{"compound": "cubic ordered In0.25Al0.75As", "space_group": "P-43m, cubic", "system": "(211) surface plane", "method": "r2SCAN+rVV10", "surface energy γ [J/m²]": 1.15}
{"compound": "monoclinic Hf6CN2", "space_group": "C2/m, monoclinic", "system": "(100) surface plane", "method": "DFT (r2SCAN)", "surface energy γ [J/m²]": 2.55}
{"compound": "MgCdSeS", "space_group": "P3m1", "system": "(10-10) surface", "method": "DFT (r2SCAN)", "surface energy γ [J/m²]": 0.44}
{"compound": "6H-SrIrO3", "system": "(021) surface plane", "method": "DFT (r2SCAN)", "remark": "perhaps lowered by a distortion", "surface energy γ [J/m²]": 1.07}
{"compound": "Ca4PtCu3", "space_group": "Pmm2", "system": "(001) surface", "method": "DFT (r2SCAN)", "surface energy γ [J/m²]": 0.50}
{"compound": "monoclinic Ag8Cd3AuGe4Te12Se4", "space_group": "Cm, monoclinic", "system": "(201) surface plane", "method": "r2SCAN+rVV10", "surface energy γ [J/m²]": 0.45}
{"compound": "cubic Cs2KSbBr6", "space_group": "Fm-3m, cubic", "system": "(100) surface plane", "method": "r2SCAN+rVV10", "remark": "perhaps lowered by a distortion", "surface energy γ [J/m²]": 0.23}
{"compound": "orthorhombic Nb36MnSi23", "space_group": "Pmm2, orthorhombic", "system": "(102) surface plane, without spin polarization", "method": "DFT-PBEsol", "surface energy γ [J/m²]": 2.56}
{"compound": "tetragonal PrMnSi", "space_group": "P4/nmm, tetragonal", "system": "(001) surface plane", "method": "DFT (r2SCAN)", "surface energy γ [J/m²]": 0.74}
{"compound": "cubic TaNb6Au", "space_group": "Pm-3, cubic", "system": "(221) surface plane", "method": "DFT (r2SCAN)", "surface energy γ [J/m²]": 2.49}
{"compound": "cubic HgAl2O4", "space_group": "Fd-3m, cubic", "system": "(311) surface plane", "method": "DFT (r2SCAN)", "surface energy γ [J/m²]": 1.10}
{"compound": "cubic Zr4Sb3", "space_group": "I-43d, cubic", "system": "(611) surface plane", "method": "DFT (r2SCAN)", "surface energy γ [J/m²]": 1.18}